transition-state theory on optB88-vdW//r2SCAN+rVV10 (no better than guessing on published processes) gives the initial uptake of tricarbonyl(trimethylenemethane)ruthenium after the inhibitor acetic acid (100 Pa; a full layer wherever it stays) on disordered RuO2 layer on Ru(0001), with 3.8 OH per nm² (a model of ruthenium's native oxide) versus amorphous SiO2 with 4.1 OH per nm² (at 10 Pa precursor) (remark: r2SCAN+rVV10 missed its lab check on sticking probabilities; first steps on ideal surfaces, not a film's selectivity; one patch of a glass that a learned potential made; the limits are for a further step that takes 1 s or no time; the reference surface relaxed to a lower form; the slab has a lower form; this approach missed its lab check on selectivity; uptake on SiO2 may be too high; uptake on oxidised Ru is rough) a lower-bound log₁₀ uptake-rate ratio, oxidised Ru/SiO2, at 150 °C of 2.1 and an upper limit of the base-10 logarithm of the uptake rate on oxidised ruthenium relative to SiO2 at 150 °C of 3.7.